Formula  Case  Theory  Remark  Result
amorphous GaZnO_x (Ga/Zn = 1/5)  Zn atom (with a share of the trapped electrons; neighbours O at 2.03, 2.04 and 2.08 Å; nearest metal Ga at 2.48 Å; 2.61 Å from the defect) at interstitial H (charge -1; as a hydroxyl; nearest metals Zn at 2.4 Å, Zn at 2.5 Å, Zn at 2.5 Å, Zn at 2.6 Å and Ga at 2.8 Å)  HSE06 ΔSCF on r2SCAN geometries  not checked against measurements; a learned potential made the glass; metals trap two of the electrons, and in HSE06 such forms are almost never as stable as charge +1; includes a lasting rearrangement of the glass; without the cell's charged background, about 0.2 eV higher per unit of positive charge  core-level Zn 2p binding-energy shift (relative to its element's mean in the defect-free film) 0.17 eV
SiF3I adsorbed on Co/Si-terminated CoSi2(110)  -  detailed balance with unit sticking on optB88-vdW//rev-vdW-DF2  the same calculation in rev-vdW-DF2 missed its lab check on binding energies  log10 of the desorption rate constant in s⁻¹ (200 °C) 10.6; log10 of the desorption rate constant in s⁻¹ (300 °C) 11.4; log10 of the desorption rate constant in s⁻¹ (400 °C) 12.0
zincblende GaP  O-Si pair (O_P–Si_Ga), charge +1, spin 1/2, about Cs symmetry, nucleus: P with 4 Ga at 2.33 to 2.37 Å, 2.33 Å from the atom with the most spin, mean of 2 alike  HSE06  this charge is never the stable one; the isotropic part lacks core polarization  isotropic ³¹P hyperfine coupling a 48.3 MHz; axial ³¹P hyperfine coupling b (A∥ = a + 2b) 10.4 MHz
baddeleyite-type HfO2  Nb-Sc pair (Nb_Hf–Sc_Hf), charge -1, spin 1/2, about C1 symmetry, nucleus: Hf with 7 O at 2.05 to 2.26 Å, 3.29 Å from the atom with the most spin  PBEsol on HSE06 geometries  hardly checked against measurements for such a metal; the isotropic part lacks core polarization  isotropic ¹⁷⁷Hf hyperfine coupling a 8.06 MHz; axial ¹⁷⁷Hf hyperfine coupling b (A∥ = a + 2b) 0.33 MHz
the reaction AlCl* + H* → Al* + HCl* on θ-CuAl2(101)  -  non-spin-polarized r2SCAN+rVV10//rev-vdW-DF2 in VASP  the same calculation in rev-vdW-DF2 missed its lab check; these minima needn't be the lowest  forward barrier from the local minimum just before the transition state 1.467 eV; reverse barrier from the local minimum just after the transition state 0.251 eV
the aqueous cleavage of the Si-O bond of SiF3-OSi(OH)3 (a cluster model of SiO2) by HF  no further explicit waters, etchant at 1 mol/L, associative path  PBE0-D3(BJ)/SMD//B3LYP-D4  this method missed its lab check; no saddle was found, so a constrained structure stands in for it  Gibbs energy of the second transition state relative to the separated reactants (Si-O breaks, 25 °C) 19.8 kJ/mol
cassiterite (SnO2)  Sn-site Re, charge +2, spin 1/2, about D2h symmetry, nucleus: O with 3 Sn at 2.06 to 2.07 Å, 3.61 Å from the atom with the most spin, mean of 4 alike  r2SCAN on HSE06 geometries  in a test radical the isotropic part was over 25% off the all-electron value  isotropic ¹⁷O hyperfine coupling a -0.97 MHz; axial ¹⁷O hyperfine coupling b (A∥ = a + 2b) -0.30 MHz
H3O⁺-assisted hydrolysis of Ti(OH)3–OTi(OH)3 (a cluster mimicking TiO2) at the Ti–O bond in water  4 additional explicit water molecules, 1 M etchant, hydrolysis  ωB97M-V/SMD//B3LYP-D4  this method missed its lab check; the metal has fewer neighbors than in many solids, so may react far more easily than its film; the metal may hold too few waters; ωB97M-V's barriers on metals are below measured ones; forms with a further bridge, which can be much lower, were left out  Gibbs energy barrier at 25 °C (largest rise from the reactants or any minimum reached first) 51.0 kJ/mol; log10 of the Eyring rate per bond in s⁻¹ (25 °C, 1 mol/L of etchant) 3.9